DFT results

Al<sub>2</sub>As<sub>2</sub>Cs<sub>2</sub>O<sub>9</sub> (P-1, triclinic) was studied in r2SCAN, where its avg. on-site spring constant k of Cs equals 28 N/m, its avg. on-site spring constant k of Al equals 460 N/m, its avg. on-site spring constant k of As equals 826 N/m and its avg. on-site spring constant k of O equals 295 N/m. NTi<sub>2</sub>Zn MAX phase was studied in r2SCAN, where its avg. on-site spring constant k of Ti equals 234 N/m, its avg. on-site spring constant k of Zn equals 68 N/m and its avg. on-site spring constant k of N equals 262 N/m. defect chalcopyrite Al<sub>2</sub>HgTe<sub>4</sub> was studied in r2SCAN+rVV10, where its avg. on-site spring constant k of Hg equals 64 N/m, its avg. on-site spring constant k of Al equals 134 N/m and its avg. on-site spring constant k of Te equals 109 N/m. NH<sub>4</sub>Co(HCO<sub>2</sub>)Cl<sub>2</sub> (C2/c, monoclinic) was studied in r2SCAN+U+rVV10, where its avg. on-site spring constant k of N equals 1022 N/m, its avg. on-site spring constant k of H equals 249 N/m, its avg. on-site spring constant k of Co equals 135 N/m, its avg. on-site spring constant k of C equals 920 N/m, its avg. on-site spring constant k of O equals 424 N/m and its avg. on-site spring constant k of Cl equals 69 N/m. Within r2SCAN, Bi<sub>2</sub>S<sub>6</sub>Ta<sub>3</sub> (P6<sub>3</sub>/mcm, hexagonal) is found to have an avg. on-site spring constant k of Bi of 57 N/m, an avg. on-site spring constant k of Ta of 300 N/m and an avg. on-site spring constant k of S of 192 N/m. CoGeO<sub>6</sub>Te (P-31c, trigonal) was studied in r2SCAN+U, where its avg. on-site spring constant k of Co equals 122 N/m, its avg. on-site spring constant k of Ge equals 444 N/m, its avg. on-site spring constant k of Te equals 773 N/m and its avg. on-site spring constant k of O equals 264 N/m. Ba3MgSb2O9 (P-3m1) was studied in r2SCAN, where its avg. on-site spring constant k of Ba equals 124 N/m, its avg. on-site spring constant k of Mg equals 128 N/m, its avg. on-site spring constant k of Sb equals 545 N/m and its avg. on-site spring constant k of O equals 174 N/m. BiIn<sub>2</sub>O<sub>6</sub>Sc (R3, rhombohedral) was studied in r2SCAN, where its avg. on-site spring constant k of Bi equals 188 N/m, its avg. on-site spring constant k of Sc equals 215 N/m, its avg. on-site spring constant k of In equals 249 N/m and its avg. on-site spring constant k of O equals 155 N/m. double perovskite Ba<sub>2</sub>LuO<sub>6</sub>Ru was studied in r2SCAN, where its avg. on-site spring constant k of Ba equals 94 N/m, its avg. on-site spring constant k of Lu equals 251 N/m, its avg. on-site spring constant k of Ru equals 549 N/m and its avg. on-site spring constant k of O equals 168 N/m. Within r2SCAN, Ba<sub>3</sub>F<sub>10</sub>Zr (Cmcm, orthorhombic) is found to have an avg. on-site spring constant k of Ba of 107 N/m, an avg. on-site spring constant k of Zr of 444 N/m and an avg. on-site spring constant k of F of 93 N/m. ferroelectric KDP (H<sub>2</sub>KO<sub>4</sub>P) was studied in r2SCAN, where its avg. on-site spring constant k of K equals 39 N/m, its avg. on-site spring constant k of H equals 170 N/m, its avg. on-site spring constant k of P equals 1047 N/m and its avg. on-site spring constant k of O equals 388 N/m. Within r2SCAN, O<sub>13</sub>S<sub>4</sub>Sr (C2/c, monoclinic) is found to have an avg. on-site spring constant k of Sr of 75 N/m, an avg. on-site spring constant k of S of 1252 N/m and an avg. on-site spring constant k of O of 403 N/m. BiO<sub>6</sub>RhTi (P312, trigonal) was studied in r2SCAN, where its avg. on-site spring constant k of Bi equals 224 N/m, its avg. on-site spring constant k of Rh equals 512 N/m, its avg. on-site spring constant k of Ti equals 195 N/m and its avg. on-site spring constant k of O equals 180 N/m. InPPd<sub>5</sub> (P4/mmm, tetragonal) was studied in r2SCAN, where its avg. on-site spring constant k of Pd equals 137 N/m, its avg. on-site spring constant k of In equals 117 N/m and its avg. on-site spring constant k of P equals 153 N/m. Within r2SCAN+U, Cu<sub>2</sub>NiO<sub>4</sub> (C2/c, monoclinic) is found to have an avg. on-site spring constant k of Cu of 405 N/m, an avg. on-site spring constant k of Ni of 125 N/m and an avg. on-site spring constant k of O of 233 N/m. HgMg<sub>2</sub>Se<sub>3</sub> (Cc, monoclinic) was studied in r2SCAN+rVV10, where its avg. on-site spring constant k of Mg equals 99 N/m, its avg. on-site spring constant k of Hg equals 69 N/m and its avg. on-site spring constant k of Se equals 113 N/m. Sb<sub>3</sub>ScTe<sub>6</sub> (R-3m, rhombohedral) was studied in r2SCAN+rVV10, where its avg. on-site spring constant k of Sc equals 84 N/m, its avg. on-site spring constant k of Sb equals 75 N/m and its avg. on-site spring constant k of Te equals 72 N/m. F<sub>6</sub>Na<sub>2</sub>Sn (P4<sub>2</sub>/mnm, tetragonal) was studied in r2SCAN, where its avg. on-site spring constant k of Na equals 61 N/m, its avg. on-site spring constant k of Sn equals 586 N/m and its avg. on-site spring constant k of F equals 129 N/m. Within r2SCAN, orthorhombic AlF<sub>6</sub>Li<sub>3</sub> is found to have an avg. on-site spring constant k of Li of 62 N/m, an avg. on-site spring constant k of Al of 409 N/m and an avg. on-site spring constant k of F of 141 N/m. Within r2SCAN+rVV10, CrP<sub>2</sub>Se<sub>6</sub> (R3, rhombohedral) is found to have an avg. on-site spring constant k of Cr of 142 N/m, an avg. on-site spring constant k of P of 261 N/m and an avg. on-site spring constant k of Se of 110 N/m. Within r2SCAN, S<sub>4</sub>Y<sub>2</sub>Zn (Fd-3m, cubic) is found to have an avg. on-site spring constant k of Y of 149 N/m, an avg. on-site spring constant k of Zn of 71 N/m and an avg. on-site spring constant k of S of 109 N/m. Within r2SCAN+U, NdVO3 (P-1) is found to have an avg. on-site spring constant k of Nd of 199 N/m, an avg. on-site spring constant k of V of 326 N/m and an avg. on-site spring constant k of O of 182 N/m. Na2PtH6 (Fm-3m) was studied in r2SCAN, where its avg. on-site spring constant k of Na equals 32 N/m, its avg. on-site spring constant k of Pt equals 581 N/m and its avg. on-site spring constant k of H equals 103 N/m. Ga<sub>2</sub>GeO<sub>4</sub> (Ama2, orthorhombic) was studied in r2SCAN, where its avg. on-site spring constant k of Ga equals 370 N/m, its avg. on-site spring constant k of Ge equals 198 N/m and its avg. on-site spring constant k of O equals 246 N/m. Within r2SCAN+rVV10, h-BN is found to have an avg. on-site spring constant k of B of 632 N/m and an avg. on-site spring constant k of N of 655 N/m. alpha-CaAlF5 (C2/c) was studied in r2SCAN, where its avg. on-site spring constant k of Ca equals 158 N/m, its avg. on-site spring constant k of Al equals 395 N/m and its avg. on-site spring constant k of F equals 144 N/m. RbMnSb (P4/nmm) was studied in r2SCAN+rVV10, where its avg. on-site spring constant k of Rb equals 33 N/m, its avg. on-site spring constant k of Mn equals 74 N/m and its avg. on-site spring constant k of Sb equals 93 N/m. Within r2SCAN+U, Ba2FeRuO6 (Fm-3m) is found to have an avg. on-site spring constant k of Ba of 127 N/m, an avg. on-site spring constant k of Fe of 165 N/m, an avg. on-site spring constant k of Ru of 486 N/m and an avg. on-site spring constant k of O of 153 N/m. Within r2SCAN+rVV10, CdNaSb (Pnma, orthorhombic) is found to have an avg. on-site spring constant k of Na of 22 N/m, an avg. on-site spring constant k of Cd of 62 N/m and an avg. on-site spring constant k of Sb of 87 N/m. Within r2SCAN+rVV10, Ca(N<sub>3</sub>)<sub>2</sub>·2H<sub>2</sub>O (P2<sub>1</sub>/c, monoclinic) is found to have an avg. on-site spring constant k of Ca of 112 N/m, an avg. on-site spring constant k of O of 515 N/m, an avg. on-site spring constant k of N of 712 N/m and an avg. on-site spring constant k of H of 234 N/m. As<sub>2</sub>Au<sub>3</sub>K<sub>3</sub> (R-3m, rhombohedral) was studied in r2SCAN+rVV10, where its avg. on-site spring constant k of K equals 28 N/m, its avg. on-site spring constant k of Au equals 92 N/m and its avg. on-site spring constant k of As equals 123 N/m. Ba<sub>2</sub>F<sub>2</sub>Se<sub>2</sub>Zn (P-4m2, tetragonal) was studied in r2SCAN, where its avg. on-site spring constant k of Ba equals 99 N/m, its avg. on-site spring constant k of Zn equals 74 N/m, its avg. on-site spring constant k of Se equals 80 N/m and its avg. on-site spring constant k of F equals 63 N/m.